We ran DFT-HSE06 on V_O with 2 added H near the a-La2O3/a-SiO2 interface (0.5 Å into the a-La2O3 from interface 1) (remark: one site in one model; a metastable level; its depth differs with its charge; this method missed its lab check) and found that its Fermi level above the amorphous La2O3 VBM at which charge states +1 and 0 have equal formation energy is 2.28 eV.